Computed values

When an Y interstitial in yttrium orthovanadate (YVO4) in Cmcm, orthorhombic is calculated with r²SCAN with HSE06 band edges (remark: further charges may be stable), the emission width at 300 K (hole capture at charge +2) is 0.75 eV.